Calculations on the (010) surface plane of Ca$_2$PdCuAl$_4$ in Amm2, orthorhombic (4.2 Å thick layer) with MACE-MPA-0 (machine-learned potential) yield a surface energy γ of 1.00 J m-2.

With r2SCAN meta-GGA, we obtain for a sulfur substitutional on bromine (S$_\text{Br}$) in K$_2$OsBr$_6$ in Fm$\bar{3}$m, cubic (16.7% S doping) a d$_{avg}$ (doped site to nearest atom) of 2.117 Å and a lattice volume change on a per-atom basis of -3.896 %.

Calculations on the (010) surface of TiIr in Cmcm (12.2 Å film) with r²SCAN-L yield a workfunction of 4.31 eV.

With r2SCAN meta-GGA, we obtain for the (100) surface plane of CaPdAgSi$_2$ in I$\bar{4}$m2, tetragonal (4.2 Å thick layer) a workfunction of 3.63 eV.

With HISS, we obtain for Cl substituting for O (Cl_O) (site 2 of 3) in monoclinic CsTaP₂O₈ in C2/m, #12 (1/24 substitution) a computed largest energy gap near the Fermi level of 5.082 eV, a computed energy separation between the highest filled and lowest empty states of 0.231 eV, a total spin magnetic moment of the cell of 1 μ_B and a maximum atom-resolved spin moment of 0.241 μ_B.

With HSE06 hybrid DFT, we obtain for Zn$_2$OSe in I$\bar{4}$2d, tetragonal an a-axis lattice constant of 5.141 Å, a c of 10.12 Å, a density of 5.607 g/cc, an average distance from each atom to its closest neighbor of 2.128 Å and a minimum distance between any two atoms of 2.020 Å.

Calculations on a phosphorus substitutional on nitrogen (P$_\text{N}$) in CaCo$_2$Si$_2$N in I4/mmm, tetragonal (1/5 substitution) with DFT (PBEsol) yield a DOS near E$_F$ (about ±0.4 eV) of 0.433 states/eV per atom.

With DFT (PBEsol), we obtain for Ru$_5$Pt$_4$ in I4/mmm, tetragonal (remark: without LO-TO splitting) a highest Γ-point phonon frequency of 242 1/cm.